wurtzite AlN (P63mc), Sc on Al's site next to interstitial H, net spin 0 μB at charge +1 and 1 μB at charge 0, in a metastable form at charge +1
functional: r2SCAN
remark: one charge is never the lowest (negative U); this method missed its lab check
transition level above valence band (+1/0): 3.11 eV
transition level below conduction band (+1/0): 1.80 eV

lead zirconate titanate 50/50 (R3m, No. 160), Ni substituting for Zr
functional: HSE06
remark: not converged with the cell's size; less sure for a partly filled d or f shell; a charge may not be stable; the carriers may be the host's own; the host's gap is unsure; this method missed its lab check
transition level above valence band (-3/-4): 3.84 eV
transition level below conduction band (-3/-4): 0.08 eV

Rh interstitial in a-Ga₂O₃, most stable site in each amorphous cell, cell-averaged
functional: r2SCAN
remark: not checked against measurements; a learned potential made the glass; charge or spin leaves the guest in some cells; inside a band
transition level above valence band (0/-1): 2.76 eV

freestanding 2H-WS₂ (monolayer, 4% biaxial tensile strain) with one adsorbed W atom
functional: HSE06
remark: the adatom has sunk in, nearly as a split interstitial; the same atoms are lower as another defect; such values missed their lab check
transition level above valence band (0/-1): 1.46 eV
transition level below conduction band (0/-1): -0.08 eV
transition level relative to the vacuum level (0/-1): -4.43 eV

zinc-blende InP (F-43m), Cd on In's site next to P on In's site, in its lowest form at each charge
functional: HSE06
transition level above valence band (0/-1): 1.30 eV
pressure coefficient of the transition level's height above the valence band (0/-1): -4 meV/GPa
pressure coefficient of the transition level's depth below the conduction band (0/-1): 93 meV/GPa

trigonal yttrium oxide fluoride, Ni substituting for Y
functional: DD-RSH-CAM
remark: less sure for a partly filled d or f shell; the carriers may be the host's own; a charge may not be stable; the host's gap may be too wide; this method missed its lab check
transition level above valence band (+2/0): 2.64 eV
transition level below conduction band (+2/0): 5.88 eV
transition level above valence band (-2/-3): 8.18 eV
transition level below conduction band (-2/-3): 0.34 eV

zinc monoselenide, Zn monovacancy, spin state with total moment 1 μB for defect charge +1 and 0 μB for defect charge 0
functional: r2SCAN
remark: the same atoms are lower as another defect; the spin is unsure; one charge would lose its carrier to a band; depends on the cell's size; this method missed its lab check
transition level above valence band (+1/0): -0.03 eV
transition level below conduction band (+1/0): 1.91 eV

alpha-Al2O3 (R-3c), Ni on Al's site, net spin 1 μB at charge 0 and 2 μB at charge -1
functional: HISS
remark: this method missed its lab check
transition level above valence band (0/-1): 2.44 eV
transition level below conduction band (0/-1): 7.01 eV

elemental silicon, Cl–S defect pair (Clᵢ–S_Si), minimum-energy configuration at every charge state
functional: DD-r2SCAN
transition level above valence band (+1/0): 0.85 eV
pressure coefficient of the transition level's height above the valence band (+1/0): 19 meV/GPa
pressure coefficient of the transition level's depth below the conduction band (+1/0): -36 meV/GPa

alpha-tellurium(IV) oxide, Ca substituting for Te
functional: DD-RSH-CAM
remark: the host's gap may be too wide
transition level above valence band (0/-2): 1.65 eV
transition level below conduction band (0/-2): 3.32 eV

tellurantimony (diantimony tritelluride), Al at an interstitial site
functional: HSE06
remark: an unsure finite-size correction; a lower state may be missing; spin-orbit coupling matters here, and is left out; a charge may not be stable; this method missed its lab check
transition level above valence band (+3/+1): 0.14 eV

hafnium(IV) oxide (Pca2₁, No. 29), C substituting for O, 4-coordinate O site, mean O–Hf bond length 2.18 Å, spin-only moments 0 μB (charge +4) and 1 μB (charge +3), charge +4 in a higher-lying local minimum
functional: DD-r2SCAN
remark: it has rearranged away from the named sites
transition level above valence band (+4/+3): 2.73 eV
transition level below conduction band (+4/+3): 4.14 eV

calcium difluoride (Fm3̄m, No. 225), vacancy–La defect pair (V_F–La_Ca), minimum-energy configuration at every charge state
functional: HSE06
remark: not checked against measurements
transition level above valence band (+1/0): 7.68 eV
pressure coefficient of the transition level's height above the valence band (+1/0): 22 meV/GPa
pressure coefficient of the transition level's depth below the conduction band (+1/0): 54 meV/GPa

β-trisilicon tetranitride (P6₃/m, No. 176), H–Ti defect pair (Hᵢ–Ti_Si), spin state with total moment 0 μB for defect charge +1 and 1 μB for defect charge 0, metastable form of the defect at charge 0
functional: DD-r2SCAN
transition level above valence band (+1/0): 3.16 eV
transition level below conduction band (+1/0): 3.79 eV

Zn₄SeS₃ (P4̄3m, No. 215), Sn substituting for Se, ordered alloy
functional: r2SCAN with HSE06 band edges
remark: the host's gap may be too narrow
transition level above valence band (+1/0): 1.43 eV
transition level below conduction band (+1/0): 1.60 eV
transition level above valence band (0/-1): 2.06 eV
transition level below conduction band (0/-1): 0.97 eV
transition level above valence band (-1/-2): 2.72 eV
transition level below conduction band (-1/-2): 0.31 eV

cubic dysprosium sesquioxide, Pd substituting for Dy, at the 8a Wyckoff position with 6 O nearest neighbours, average distance 2.28 Å
functional: G0W0 from r2SCAN + r2SCAN relaxation energies
remark: less sure for a partly filled d or f shell; the host's gap may be too narrow; not converged with the cell's size; not checked against measurements
transition level above valence band (+1/0): 2.41 eV

freestanding 2H-WSe₂ (monolayer, 4% biaxial tensile strain) with one adsorbed Ti atom
functional: dielectric-dependent range-separated hybrid r2SCAN
remark: a shallow level, mostly set by the cell's size; depends on the cell's size; the same atoms are lower as another defect; such values missed their lab check
transition level above valence band (+1/0): 1.26 eV
transition level below conduction band (+1/0): 0.70 eV
transition level relative to the vacuum level (+1/0): -4.59 eV

red copper oxide (Pn3̄m, No. 224), Zn–Cl defect pair (Zn_Cu–Cl_O), minimum-energy configuration at every charge state
functional: HSEsol
remark: not checked against measurements
transition level above valence band (+1/0): 0.54 eV
pressure coefficient of the transition level's height above the valence band (+1/0): -86 meV/GPa
pressure coefficient of the transition level's depth below the conduction band (+1/0): 109 meV/GPa

K adatom on free-standing monolayer GaSe
functional: r2SCAN+rVV10+SOC
remark: a shallow level, mostly set by the cell's size; depends on the cell's size; such values missed their lab check
transition level above valence band (+1/0): 2.20 eV
transition level below conduction band (+1/0): 0.37 eV
transition level relative to the vacuum level (+1/0): -3.86 eV

rhombohedral LaAlO3 (R-3c), Mo on Al's site
functional: HSE06
remark: less sure for a partly filled d or f shell; r2SCAN misplaces the host's 4f levels; the host's gap may be too narrow
transition level above valence band (0/-1): 5.24 eV
transition level below conduction band (0/-1): 0.24 eV

substitutional Si on the S site in freestanding GaS monolayer
functional: dielectric-dependent range-separated hybrid r2SCAN
remark: such values missed their lab check
transition level above valence band (+1/0): 0.79 eV
transition level below conduction band (+1/0): 3.50 eV
transition level relative to the vacuum level (+1/0): -6.55 eV
transition level above valence band (0/-1): 2.59 eV
transition level below conduction band (0/-1): 1.70 eV
transition level relative to the vacuum level (0/-1): -4.75 eV

beta-Ga2O3 (C2/m), Be on Ga's site next to S on O's site, in its lowest form at each charge
functional: HSE06
remark: not checked against measurements
transition level above valence band (+1/-1): 2.09 eV
pressure coefficient of the transition level's height above the valence band (+1/-1): 4 meV/GPa
pressure coefficient of the transition level's depth below the conduction band (+1/-1): 43 meV/GPa

zincblende zinc monosulfide (F4̄3m, No. 216), W at an interstitial site
functional: HSE06
remark: a lower state may be missing; spin-orbit coupling matters here, and is left out; less sure for a partly filled d or f shell; the host's gap may be too narrow; this method missed its lab check
transition level above valence band (+3/+2): 1.06 eV
transition level below conduction band (+3/+2): 2.32 eV
transition level above valence band (+2/+1): 1.89 eV
transition level below conduction band (+2/+1): 1.48 eV
transition level above valence band (+1/0): 2.74 eV
transition level below conduction band (+1/0): 0.64 eV

Si2CN4 (Aea2), Re on C's site
functional: DD-RSH-CAM
remark: spin-orbit coupling matters here, and is left out; less sure for a partly filled d or f shell; the carriers may be the host's own; a charge may not be stable
transition level above valence band (+3/+2): 0.72 eV
transition level below conduction band (+3/+2): 6.73 eV
transition level above valence band (-1/-3): 5.72 eV
transition level below conduction band (-1/-3): 1.74 eV